First-principles data

1. single gas-phase pair of neutral Li and Pb atoms, lowest potential curve found, separated-atom asymptote set to zero: scalar-relativistic r2SCAN (remark: not checked against measurements; lacks spin-orbit coupling, which matters here) interaction energy (1.3 Å apart) 13.10 eV, interaction energy (1.4 Å apart) 9.077 eV, interaction energy (1.5 Å apart) 6.063 eV, interaction energy (1.6 Å apart) 3.869 eV, interaction energy (1.8 Å apart) 1.081 eV, interaction energy (2 Å apart) -0.395 eV
2. reduced-density amorphous InGaZnO₄ (ρ = 5.24 g cm⁻³), Zn atom (bonded to 4 O; 2.76 Å from the defect) at an O vacancy (charge +2; the missing O was bonded to 3 In and 1 Zn; nearest metals In at 2.4 Å, In at 2.6 Å, Zn at 2.8 Å, In at 3.2 Å and Zn at 3.3 Å): LAK on r2SCAN geometries (remark: such values missed their lab check; a learned potential made the glass; includes a lasting rearrangement of the glass) quadrupole coupling C_Q of ⁶⁷Zn 27.7 MHz
3. the reaction WBr2* → WBr* + Br* on Si-terminated tetragonal WSi2(112): harmonic transition-state theory on RPBE//rev-vdW-DF2 log10 of the forward rate constant in s⁻¹ (200 °C) 8.1, log10 of the forward rate constant in s⁻¹ (300 °C) 8.8, log10 of the forward rate constant in s⁻¹ (400 °C) 9.4, log10 of the backward rate constant in s⁻¹ (300 °C, per site at unit coverages) 4.7
4. 4H-SiC, Oᵢ, 4H polytype, charge +1, spin 1/2, about Cs symmetry, nucleus: O with 1 C at 1.39 Å and 2 Si at 1.76 Å, part of the defect, 1.39 Å from the atom with the most spin: PBEsol on HSE06 geometries isotropic ¹⁷O hyperfine coupling a 0.12 MHz, axial ¹⁷O hyperfine coupling b (A∥ = a + 2b) -9.47 MHz, quadrupole coupling eQVzz/h of ¹⁷O 9.52 MHz, net spin on the atom (in its Voronoi cell) 0.052 electrons
5. six-coordinate site of α-AlF₃(011̄2), ligand transfer F* + Hhfac → hfac* + HF, which hands hfac to a top Al atom (originally bonded to 6 F), surface unit cell of 1.92 nm²: HSE06-D3(BJ)//r2SCAN+rVV10 (remark: not checked against measurements) adsorption energy before reaction (negative if bound) -1.58 eV, reaction energy (from the separated reactants to the separated products) -0.88 eV, reaction energy (from the separated reactants to the adsorbed products, before desorption) -1.83 eV, desorption energy of the gaseous product 0.95 eV, reaction energy (from the separated reactants to the separated products, in the surface's lowest form found) -0.94 eV
6. gas-phase reaction Pb(OtBu)4 → Pb(OtBu)3 + OtBu: a collision-limit estimate on ωB97M(2)//PBE0-D3(BJ) (remark: not checked against measurements) log10 of an upper bound on the high-pressure rate constant in s⁻¹ (200 °C) -3.5, log10 of an upper bound on the high-pressure rate constant in s⁻¹ (300 °C) 0.8, log10 of an upper bound on the high-pressure rate constant in s⁻¹ (400 °C) 3.9
7. clean Si-terminated Ge(001)-(2×1), reaction Ge2H6(g) → GeH3* + GeH3* (dissociative adsorption; the two halves go to facing atoms of two dimer rows) at whichever two nearby dimer atoms give the lowest path (bare Si and bare Si), surface cell area 2.56 nm²: RPBE//r2SCAN+rVV10 (remark: r2SCAN+rVV10 missed its lab check on barriers; a state with two lone dangling bonds may have a lower, spin-polarized form) activation barrier (from the adsorbed state) 0.67 eV, transition-state energy (relative to the separated reactants) 0.79 eV, reverse barrier 2.05 eV, overall barrier (largest rise from any state to a later one) 0.79 eV
8. bare TiN(100), ordered monolayer of the phosphonic acid C10H6F17O3P (R-PO(OH)2 → RPO3* + H2, R = 1H,1H,2H,2H-perfluorodecyl), 3.74 molecules per nm², 2 per cell: BEEF-vdW on rev-vdW-DF2 geometries (remark: this kind of calculation missed its lab check; such changes were mostly too negative) change in work function on coating 2.93 eV
9. bare Cu(100), reaction H2 → H* + H*, 1.01 nm² cell: RPBE//r2SCAN+rVV10 (remark: r2SCAN+rVV10 missed its lab check on barriers) activation barrier (from the adsorbed state) 0.43 eV, transition-state energy (relative to the separated reactants) 0.69 eV
10. electron-induced dipolar dissociation of gaseous ZrCl(NH₂) into Cl⁻ and Zr(NH₂)⁺: B2GP-PLYP-D3(BJ)//ωB97X-D3(BJ) (remark: not checked against measurements; a ground state's spin is unsure) thermochemical threshold energy at 0 K 7.73 eV
11. GaAs(100)-(2×2), ending in As dimers with one H each, band of the As-H stretch of AsH bonded to As and two Ga (4 modes per cell), 1.3 nm² supercell: DFT (PBEsol) mean length of the stretching bonds 1.525 Å
12. clean W(110) surface, reaction [C4H7O]* + HfI4 → I* + [C4H7O]HfI3* at a full inhibitor layer of butanal (bound by butanal → C4H7O* + ½ H2; 4.0 per nm²), 1.48 nm² surface unit cell: optB88-vdW//r2SCAN+rVV10 (remark: not checked against measurements; a product has no bond to the surface, and might desorb) reaction energy (from the separated reactants to the adsorbed products) -0.97 eV